Calculated properties

r2SCAN predicts that InPdNi4 (space group F-43m) has a site moments (Ni) of 0.46 μB.
r2SCAN gives Pd3Nb12Ta (space group Pmmm) a states at the Fermi level per eV per atom of its element (Ta 5d) of 0.85, a states at the Fermi level per eV per atom of its element (Nb 4d) of 1.09 and a states at the Fermi level per eV per atom of its element (Pd 4d) of 0.44.